First-principles data

Q: What does PBEsol give for the Ge(Tl) defect in TlLi3 (Fm-3m) (1 in 8)?
A: The density of states within about 0.4 eV of the Fermi level is 0.372 states/eV per atom.

Task: estimate the HISS result for HfTiS4 (C2/m) (remark: doubtful).
Answer: mean electron mass 0.63 electron masses